Calculated properties

HSE06 run on Zn₃Ga₄Ge₃N₁₀ (P2₁) finished: magnetic moment per atom = 0.00 μB/atom
r2SCAN run on AcNiZn (Pnma) finished: mass density = 8.94 g/cm3, formation energy with respect to competing phases = 51 meV/atom, cohesive energy Ec = 3.48 eV atom⁻¹, density of states at the Fermi energy = 0.57 per eV per atom
r2SCAN run on CoPtN (P4/mmm) finished: mass density = 12.60 g/cm3, cohesive energy Ec = 4.51 eV atom⁻¹, density of states at the Fermi energy = 0.237 per eV per atom
r2SCAN+D4 run on Pt3Bi5Se (P31m) finished: cell volume per atom = 25.3 A^3/atom
r2SCAN run on Ta₂FeNiGe₂ (I-42d) finished: formation energy with respect to competing phases = -5 meV/atom
r2SCAN run on Ca3Pd15Bi2 (P4/mmm) finished: shear modulus G = 39 GPa, modulus of elasticity in tension = 106 GPa
HSEsol run on Zn₃₀OTe₂₃S₆ (P1) finished: heat of formation = -0.64 eV atom⁻¹
r2SCAN run on Be2GaSi2N5 (P21), (102) surface finished: surface energy σ = 2.32 J m-2
r2SCAN+U run on MnUO₄ (Imma) finished: heat of formation = -2.85 eV atom⁻¹
r2SCAN run on (21-30) CaPd₄Al surface (P6/mmm) finished: surface energy σ = 1.40 J m-2
r2SCAN run on alpha-Pb₃V₂O₈ (C2) finished: bulk modulus B = 38 GPa
HSE06 run on Ru₂SnTe (Pmn2₁) finished: computed energy band gap = 0.00 eV
r2SCAN+U run on Ti₁₁OsO₂₄ (C222) finished: heat of formation = -3.09 eV atom⁻¹
r2SCAN run on BaLaY2Pt4 (Pmmn) finished: mass density = 10.35 g/cm3, formation energy with respect to competing phases = 34 meV/atom, cohesive energy Ec = 5.80 eV atom⁻¹, density of states at the Fermi energy = 0.57 per eV per atom
r2SCAN run on ZrPdCuAu (Pmn2₁) finished: heat of formation = -0.54 eV atom⁻¹
r2SCAN run on Zn₅I₂O₁₂ (P312) finished: heat of formation = -0.94 eV atom⁻¹